First-principles data

| Compound | Space group | System | Method | Remark | Result |
|---|---|---|---|---|---|
| pristine Co(0001) | - | ordered monolayer of the sulfonic acid C12H26O3S (R-SO3H → RSO3* + ½ H2, R = dodecyl), 3.17 molecules per square nanometre, with 1 in the computational cell | BEEF-vdW on rev-vdW-DF2 geometries | not checked against measurements; uncertain by about 0.2 μB | coating-induced spin moment change of the ferromagnetic slab 0.1 μB per molecule |
| ZrHfO4 | #65 | substitutional tantalum impurity at the hafnium site (Ta_Hf) | r2SCAN meta-GGA | - | Ta–O nearest-neighbour bond length for charge 0 2.02 Å; off-center displacement of Ta (charge state 0) 0.00 Å; Ta–O nearest-neighbour bond length for charge -2 2.04 Å; off-center displacement of Ta (charge state -2) 0.32 Å; Ta–O nearest-neighbour bond length for charge -3 2.00 Å; off-center displacement of Ta (charge state -3) 0.38 Å |
| aqueous half-reaction [CuI(H2O)4]⁺ + e⁻ ⇌ [CuI(H2O)3] + H2O | - | - | r2SCAN-D4/SMD//B3LYP-D4 with 12 explicit outer waters | the method's mean absolute error on like measurements is 0.30 V | E° vs SHE 0.24 V |
| Si–Si bond-breaking reaction in H2O solution between the HF2⁻ anion and the Si(OH)-Si backbond of the H-saturated Si9 single-dimer cluster representing the Si(100) surface | - | with 3 extra explicit water molecules and 1 M etchant, via an associative route | ωB97M-V/C-PCM//B3LYP-D4 | this method missed its lab check; the change with temperature is unreliable | log10(k_Eyring/s⁻¹) per bond at 80 °C with 1 mol/L etchant 2.8 |